Calculations on Ba1 S2 Sr1 Te2 Zr1 in Cmcm with PET-OMat-S+D3(BJ) (machine-learned potential) yield a compression modulus of 49 GPa.

Calculations on Mg2CdHgTe2Se2 in P1 with PET-OMAD-S (machine-learned potential) yield a compression modulus of 42 GPa.

With SevenNet-l3i5 (machine-learned potential), we obtain for Ag2 Be1 Se2 Si1 Te2 in C2 a compression modulus of 43 GPa.

Calculations on V4O2H7F in P1 with PET-OMat-S (machine-learned potential) yield a compression modulus of 62 GPa.

Calculations on Cr1 N6 Ti5 in C2/m with PET-OMat-S (machine-learned potential) (remark: not the ground state) yield a compression modulus of 262 GPa.

Calculations on Al1 Y4 Zn5 in Amm2 with PET-MAD-S 1.6 (machine-learned potential) yield a compression modulus of 61 GPa.

With PET-OMAD-S (machine-learned potential), we obtain for RbK5P2 in P3m1 a compression modulus of 14 GPa.

Calculations on C1 Si1 V3 in Cmcm with PET-MAD-S 1.6 (machine-learned potential) yield a compression modulus of 209 GPa.

With GGA-PBEsol, we obtain for Al2B5N7 in R3m a compression modulus of 297 GPa.

With MACE-MPA-0 (machine-learned potential), we obtain for Al1 Fe1 Hf1 Pt1 in F-43m a compression modulus of 170 GPa.

Calculations on Ge1 Ta1 V1 in Pnma with HSE06 hybrid DFT yield a compression modulus of 213 GPa.

Calculations on Ag6 Cu3 Pd3 Sn4 in Cm with SevenNet-0 (machine-learned potential) yield a compression modulus of 97 GPa.

With SevenNet-l3i5 (machine-learned potential), we obtain for Hg3Zn4Te7 in Cm a compression modulus of 39 GPa.

With EAM (force field), we obtain for Ni1 Pt3 Ta1 in C2/c a compression modulus of 222 GPa.

With PET-OMat-S (machine-learned potential), we obtain for Ti2Ru3Ni2Al3 in P4mm a compression modulus of 180 GPa.

With GGA-PBEsol, we obtain for BaRh2In in P63/mmc a compression modulus of 68 GPa.